## orthorhombic AlScYN₃ (#44), (001) biaxial strain, ε_∥ = +3.6%, ε_⊥ = 0
r²SCAN results
harmonic average of the effective mass of holes over crystal directions: 0.463 mₑ
total energy per atom referenced to zero strain: 41.52 meV atom⁻¹
mean biaxial stress (tension positive): 15.05 GPa

## LaYGa2O6 (I-42m)
HSE results
calculated band-gap energy: 5.13 eV

## tetragonal Pd₂BaPAs (#123), (001) biaxial strain, ε_∥ = +3%, ε_⊥ = 0
GGA-PBE results
remark: doubtful
D(E) averaged from about 0.2 eV below to about 0.2 eV above E_F: 0.316 states/eV per atom

## monoclinic InAlN₂ (#8)
r²SCAN results
cell volume per atom: 12.8 A^3/atom

## rhombohedral Sn₂CdMgO₆ (#146)
DFT-LDA results
m_e*: 0.24 mₑ

## SrFe2Bi2 (I4/mmm)
GGA-PBEsol results
cell volume per atom: 23.3 A^3/atom

## VMoS₄, freestanding sheet
GGA-PBEsol results
D(E) averaged from about 0.2 eV below to about 0.2 eV above E_F: 0.382 states/eV per atom

## monoclinic Ge₂STe (#8)
GGA-PBE results
remark: doubtful: the result may have an error that comes from the set-up or the analysis
first-shell Ge bond distance (max.): 3.208 Å